When the transition state of the gas-phase oxidative addition CoCp(CO) + NH3 → CoH(NH2)Cp(CO) (singlet path) is calculated with ωB97X-D3(BJ), the absolute frequency of the imaginary mode is 954 1/cm and the sum of Hirshfeld atomic charges Σq over the fragment from reactant 1 is 0.10 e.
When an O atom (bonded to 1 In, 1 Ga and 1 Zn; 2.69 Å from the defect) at an O vacancy (charge +2; the missing O was bonded to 3 In; nearest metals In at 2.3 Å, In at 2.5 Å, In at 2.7 Å, Ga at 3.3 Å and Ga at 3.9 Å) in a-InGaZnO (In:Ga:Zn = 1:2:1) is calculated with LAK on r2SCAN geometries (remark: such values missed their lab check; a learned potential made the glass), the ¹⁷O QCC (C_Q) is 5.27 MHz.
We ran r2SCAN+rVV10 on a free-standing cubic (P-43m) HfO₂(111) slab with 5 cation layers (HF coverage of 1 per 44 Å² on each side) (remark: not checked against measurements; the film left that phase as it relaxed, and what it became depends on the search; sensitive to the arrangement of H) and found that its unsigned vacuum potential jump ΔV_vac between opposite faces is 0.00 eV.
When hydrolytic Si-O cleavage of SiF₃-OB(OH)₂ (a cluster representing borosilicate glass) by liquid water (in neat water with 3 additional explicit waters, associative route) is calculated with ωB97M-V/C-PCM//B3LYP-D4 (remark: this method missed its lab check), the free energy of the product complex with respect to the isolated reactants at 25 °C is 6.2 kJ/mol.
We ran r2SCAN+rVV10 with HSE06 band edges + a hydrogenic model with r2SCAN's band mass on a Sn-on-Te substitution in α-GeTe (R3m, No. 160) (best-case growth conditions for incorporation, μ_Sn = -0.55 eV and μ_Te = -0.08 eV with the elemental standard states as zero) (remark: not checked against measurements) and found that its formation energy E_f of the defect with charge 0 for a Fermi level at the top of the valence band is 2.02 eV and its formation energy E_f of the defect with charge -1 for a Fermi level at the top of the valence band is 2.02 eV.
When the reaction SiH3SiH2SiH2* → SiH3SiH2* + SiH2* on Ni/Si-terminated NiSi(111) is calculated with r2SCAN+rVV10//rev-vdW-DF2 (remark: the same calculation in rev-vdW-DF2 missed its lab check; the surface itself rearranges), the E_a from the adsorbed reactant is 0.33 eV.
We ran HISS on Si_db (back-bonded to two Si and one O) in the vicinity of the interface of HfO₂/SiO₂ on a Si(001) substrate (model no. 2) (0.5 Å into the Si from interface 1, the upper (001) face of Si against SiO2, total charge +1, reaction: Si-H + H on an anion → bare Si + H2) (remark: one path at one site in one model; the same calculation in HSE06 missed its lab check) and found that its reverse reaction barrier is 0.79 eV.
When (110) cleavage through a layer of substitutional S on Mo sites in cubic Mo (Im-3m, No. 229) (1 S per 4 primitive in-plane unit cells (planar density 3.56 × 10¹⁴ cm⁻²), electrically neutral cell, fracture plane between layers initially 2.23 Å apart) is calculated with PBEsol on rescaled r2SCAN geometries (remark: not checked against measurements), the change in work of separation per S solute atom vs. the undoped crystal, without surface relaxation is -2.02 eV, the σ_max of the rigid traction–separation curve (estimated at the r²SCAN peak position) is 32.6 GPa and the relative change in maximum cleavage stress with respect to the pristine crystal, estimated at the separation where the r²SCAN traction peaks is -19.4 %.